BP (F-43m) with 6.25% of the P atoms replaced by S (2.7×10²¹ cm⁻³), periodic array of neutral dopants, at the undoped r2SCAN lattice, no spin-orbit coupling
functional: r2SCAN meta-GGA
remark: not checked against measurements
free electrons per dopant: 1

amorphous In-Ga oxide (In:Ga = 2:1), O atom (of a hydroxyl; neighbours Ga at 1.94 Å (which has 5 O), In at 2.26 Å (4 O), In at 2.50 Å (6 O); H at 0.983 Å; 0.98 Å from the defect) at interstitial H (charge -1; as a hydroxyl; nearest metals Ga at 2.5 Å, In at 2.7 Å, In at 2.8 Å, In at 3.0 Å and In at 3.1 Å)
functional: HSE06 on r2SCAN geometries
remark: such values missed their lab check; a learned potential made the glass; it may ionize in a larger cell; metals trap two of the electrons, and in HSE06 such forms are almost never as stable as charge +1; includes a lasting rearrangement of the glass
¹⁷O quadrupole coupling constant (C_Q): -5.85 MHz
electric-field-gradient (EFG) asymmetry η: 0.34

bare W(110), gain peak (mostly the wag of CH2 bonded to C and S) in the infrared difference spectrum (after less before, reacting groups only, field normal to the surface, 20 cm-1 line width) of the step EtSH → SEt* + H* (EtSH dissociates at a bond to H), 1.1 nm² cell
functional: r2SCAN+rVV10
remark: not checked against measurements; the product may have lower forms
infrared intensity per cell of a single line as high as the gain peak: 10 km/mol

cubic ordered Mg0.75Cd0.25Te (space group P-43m, no. 215), phosphorus substituting for cadmium, an ordered alloy
functional: r2SCAN+rVV10 with HSE06 band edges
remark: spin-orbit coupling matters here, and is left out; the host's gap may be too narrow
double acceptor level (-/2-) above Ev: 2.12 eV
double acceptor level (-/2-) below Ec: 0.63 eV

HfO2 (space group Pca21), N on O's site next to Ta on Hf's site, charge +1, at a 3-fold site of O, C1 symmetry, atom: the defect's N, with 1 Ta, 2 Hf and 4 O as neighbours
functional: RPBE at r2SCAN's lattice
largest wavenumber from the one-atom partial Hessian (rest of the lattice frozen): 683 cm⁻¹

T-phase (P42/nmc) Hf0.5Zr0.5O2 (101) film with 2 layers of metal ions and vacuum on both sides, indexed on a 3.6 × 3.6 × 5.2 Å cell, Hf and Zr in alternate planes, with 4 × (O replaced by 2 F) on each face per 45 Å² cell
functional: r2SCAN+rVV10
remark: not checked against measurements; the film left that phase as it relaxed, and what it became depends on the search
average bond length in cation layer 1 from the surface with the higher vacuum level: 2.086 Å
average bond length in cation layer 2 from the surface with the higher vacuum level: 2.085 Å

α-quartz SiO2 (10-10) slab, vicinal silanol coverage 7.6 nm⁻², etch step (*O)2SiF2 + H2O(g) → (*O)SiF2(OH) + *OH (H2O breaking the Si-O back bond; once the site has reacted with 1 HF), 1.31 nm² cell
functional: r2SCAN+rVV10
μ⊥(products adsorbed) − μ⊥(initial surface) per cell, positive toward the vacuum: -0.23 e Å

gas-phase dissociative electron attachment e⁻ + SbMe2(NiPr2) → SbMe2 + NiPr2⁻
functional: PBE0-D3(BJ)//ωB97X-D3(BJ)
remark: not checked against measurements
thermochemical threshold Eth(0 K): 1.45 eV